Simulation summary

DFT-LDA run on WS2, free-standing 2D crystal, under an in-plane biaxial strain of +1.2% finished: total energy per atom referenced to zero strain = 4.609 meV atom⁻¹, average in-plane stress (tensile positive) = 2.207 N/m
DFT-LDA run on TiSnS4 (space group Imma), -1% uniaxial strain along [010] finished: total energy per atom referenced to zero strain = 0.389 meV atom⁻¹, σ_uniaxial (tensile > 0) = -0.630 GPa
GGA-PBEsol run on Na6AsPSe8 (space group P-4), +0.75% biaxial strain in the (001) plane finished: total energy per atom referenced to zero strain = 0.217 meV atom⁻¹, mean in-plane stress (negative in compression) = 0.303 GPa
GGA-PBE run on WMoO6, sheet, -1% biaxial strain in its plane finished: total energy per atom referenced to zero strain = 3.470 meV atom⁻¹, average in-plane stress (tensile positive) = -2.781 N/m
GGA-PBE run on Ca2SiCO6 (space group R32), under biaxial strain of -1.2% in the (0001) plane finished: total energy per atom referenced to zero strain = 2.015 meV atom⁻¹, mean in-plane stress (negative in compression) = -1.801 GPa
optB88-vdW run on W2SeTe3 (space group P3m1), +3.6% biaxial strain in the (0001) plane finished: total energy per atom referenced to zero strain = 31.40 meV atom⁻¹, mean in-plane stress (negative in compression) = 5.168 GPa
MACE-MPA-0 (machine-learned potential) run on RuFe2Pd (space group P4/mmm), +1.5% biaxial strain in the (100) plane (remark: not the ground state) finished: total energy per atom referenced to zero strain = 1.312 meV atom⁻¹, mean in-plane stress (negative in compression) = 1.170 GPa
DFT-LDA run on YSc2InN4 (space group I-4m2), ε = -3% along [001], all other strain components zero finished: total energy per atom referenced to zero strain = 14.10 meV atom⁻¹, σ_uniaxial (tensile > 0) = -13.27 GPa
GGA-PBEsol run on RuW2NbO8 (space group Cmmm), under uniaxial strain of +3% in the [001] direction finished: total energy per atom referenced to zero strain = 7.695 meV atom⁻¹, σ_uniaxial (tensile > 0) = 7.326 GPa
GGA-PBE run on Ga3AlO6 (space group Cm), +1.5% uniaxial strain along [001], other dimensions held finished: total energy per atom referenced to zero strain = 2.149 meV atom⁻¹, σ_uniaxial (tensile > 0) = 4.607 GPa
PET-MAD-S 1.6 (machine-learned potential) run on TaNbS2Se2, free-standing 2D crystal, under an in-plane biaxial strain of -0.8% finished: total energy per atom referenced to zero strain = 0.963 meV atom⁻¹, average in-plane stress (tensile positive) = -0.567 N/m
GGA-PBEsol run on Ba2TiPbO6 (space group Fm-3m), -3.6% biaxial strain in the (001) plane finished: total energy per atom referenced to zero strain = 39.05 meV atom⁻¹, mean in-plane stress (negative in compression) = -13.02 GPa
PET-OMat-S (machine-learned potential) run on Ba2ZrTiO6 (space group P4/mmm), under biaxial strain of -0.75% in the (001) plane finished: total energy per atom referenced to zero strain = 1.648 meV atom⁻¹, mean in-plane stress (negative in compression) = -2.496 GPa
GGA-PBEsol run on Ba2ZrPbO6 (space group P4/mmm), under biaxial strain of +1.2% in the (001) plane finished: total energy per atom referenced to zero strain = 4.048 meV atom⁻¹, mean in-plane stress (negative in compression) = 3.471 GPa
MACE-MPA-0 (machine-learned potential) run on ScInAlN3 (space group P3m1), under uniaxial strain of -0.75% in the [11-20] direction finished: total energy per atom referenced to zero strain = 0.570 meV atom⁻¹, σ_uniaxial (tensile > 0) = -2.227 GPa
PET-OMat-S+D3(BJ) (machine-learned potential) run on WMo3S6Se2 (space group Pm), under uniaxial strain of -1% in the [010] direction finished: total energy per atom referenced to zero strain = 1.076 meV atom⁻¹, σ_uniaxial (tensile > 0) = -1.958 GPa